First-principles data

According to r2SCAN, monoclinic La8Cu2Au (space group C2/m, #12) has an interband ε2 at 0.5 eV of 92, an interband ε2 at 0.75 eV of 66, an interband ε2 at 1 eV of 51, an interband ε2 at 1.25 eV of 40, an interband ε2 at 1.5 eV of 33 and an interband ε2 at 2 eV of 23.
At the r²SCAN+rVV10 level, TiNbS4 (space group C2/m) shows a Re(ε) at 633 nm of 2.8 and an optical dielectric constant (imaginary part, 633 nm) of 11.
At the r2SCAN level, tetragonal TiPd14Cu (space group P4/mmm, #123) shows a zz component of the Ti electric-field-gradient tensor in its principal axis system of -0.98 ×10²¹ V/m², an electric field gradient asymmetry η at the titanium nucleus of 0.00, a magnitude of e²qQ/h at the Ti site of 5.87 MHz, a highest nuclear quadrupole resonance frequency of titanium of 1.26 MHz, a zz component of the Cu electric-field-gradient tensor in its principal axis system of 0.99 ×10²¹ V/m² and an electric field gradient asymmetry η at the copper nucleus of 0.00.
At the r²SCAN+rVV10 level, monoclinic C12H11Br2CuN3 (space group P2_1, #4) shows a shear modulus of elasticity of 4.6 GPa, a tensile modulus of 12.3 GPa, a Poisson's ratio (μ) of 0.33, a ρ_calc of 2.21 g/cm3, a bulk modulus (K) of 11.6 GPa and an elastic anisotropy index Aᵁ of 1.5.
At the r²SCAN+rVV10 level, CaAgBr4 (space group P21/c) shows a mean net atomic charge of Ag from Bader analysis of 0.66 e, a mean net atomic charge of Ca from Bader analysis of 1.56 e and a mean net atomic charge of Br from Bader analysis of -0.55 e.
According to r2SCAN, rhombohedral Y4Ir2Au (space group R-3m, #166) has a shear modulus of elasticity of 36.9 GPa, a tensile modulus of 98.6 GPa, a Poisson's ratio (μ) of 0.34, a ρ_calc of 9.55 g/cm3, a bulk modulus (K) of 101 GPa and an elastic anisotropy index Aᵁ of 0.65.
At the r2SCAN level, rhombohedral CaY2Pt9 (space group R-3m, #166) shows a total DOS at the Fermi energy calculated with SOC of 0.71 per eV per atom and a cohesion energy calculated with SO coupling of 5.63 eV/atom.
At the r2SCAN level, tetragonal Zr2CrCoIr2Al2 (space group P-4m2, #115) shows a ħω_p (intraband, unscreened) of 1.84 eV, a lowest unscreened intraband plasma energy over electric-field directions of 1.00 eV, a lowest plasmon energy of 18.07 eV, a solar energy absorption of an opaque layer of 52 %, a luminous transmittance of a 10 nm thick film of 24 % and a bandwidth of hyperbolic dispersion of 0.10 eV.
At the r2SCAN level, rhombohedral YMg3Co8 (space group R3m, #160) shows a n(Y 4d) per atom summed over filled states of 2.7, a centroid of the occupied Y 4d PDOS (EF = 0) of -2.57 eV, a n(Co 3d) per atom summed over filled states of 7.8 and a centroid of the occupied Co 3d PDOS (EF = 0) of -2.63 eV.
At the r2SCAN level, Sr2MgAg4Al3 (space group P-4m2) shows a density of states at the Fermi energy of 0.56 per eV per atom.
According to r²SCAN+SOC, tetragonal CdZnO2 (space group P-4m2, #115) has a valence-band spin splitting Δv of 0.00 meV, a conduction band spin-splitting energy of 0.00 meV and a spin-splitting coefficient αCB of 0.07 eV Å.
According to r2SCAN, tetragonal Pd2Ag (space group I4/mmm, #139) has an elastic constant C11 of 252 GPa, an elastic constant C12 of 81.2 GPa, an elastic constant C13 of 131 GPa, an elastic constant C33 of 194 GPa, an elastic constant C44 of 69.4 GPa and an elastic constant C66 of 26.7 GPa.
According to r2SCAN, Mg4AuSn (space group Pnma) has a plasma energy ħω_p of 4.65 eV, a Fermi-surface rms average of vF of 7.12 ×10⁵ m/s, a resistivity–mean free path product (ρλ) of 17.7 ×10⁻¹⁶ Ω m², a plasma frequency along the direction where it is lowest of 3.77 eV, a highest plasma frequency ωp in any direction of 5.90 eV and a ρλ product along the best axis of 12.6 ×10⁻¹⁶ Ω m².
According to r2SCAN, Co2GeAs (space group P21/c) has a mean atoms-in-molecules (AIM) basin volume for Co of 11.1 Å³, a mean atoms-in-molecules (AIM) basin volume for Ge of 14.3 Å³ and a mean atoms-in-molecules (AIM) basin volume for As of 15.3 Å³.
According to HSE06, monoclinic MgRuO4 (space group P2_1/c, #14) has a theoretical Eg (direct) of 1.19 eV.
According to r2SCAN, tetragonal BaAgInSn2 (space group I4mm, #107) (remark: metallic, and in good metals electrons carry most of the heat) has a B/G of 2.72, a longitudinal speed of sound of 3.25 km/s, a transverse wave speed cT of 1.61 km/s, an average acoustic velocity of 1.81 km/s, a Debye characteristic temperature of 176 K and a lower limit of lattice thermal conductivity of 0.38 W/m-K.